Computed values

compound; symmetry; functional; ⟨d_NN⟩ (As site, 2-fold coordination) [Å]
AsS2Sc; #15; r2SCAN meta-GGA; 2.503